Calculated properties

r²SCAN run on GeSi2N4 in Pm finished: ⟨ε∞⟩ = 4.289
LDA run on K2TaNbO6 in Fm-3m finished: ⟨ε∞⟩ = 6.179, isotropically averaged refractive index n(λ → ∞) = 2.486, birefringence (ne − no) = 0.000 [experimental value: KTa0.5Nb0.5O3 (alloy): refractive index = 2.275 (film, at 488 nm)]
GGA-PBEsol run on CdS in P63/mmc (remark: doubtful) finished: ⟨ε∞⟩ = 9.914, isotropically averaged refractive index n(λ → ∞) = 3.149 [experimental value: CdS (P63mc): refractive index = 2.5 (average index); CdS (hexagonal, P63mc): electronic permittivity = 5.3 (298 K)]
GGA-PBEsol run on table salt (NaCl) in Fm-3m, on the lattice of NaBr finished: ⟨ε∞⟩ = 2.425, isotropically averaged refractive index n(λ → ∞) = 1.557, birefringence (ne − no) = 0.000 [experimental value: unstrained NaCl (Fm-3m): electronic permittivity = 2.25 (table mostly at 300 K); unstrained NaCl (halite, cubic, Fm-3m): refractive index = 1.544 (at 589 nm)]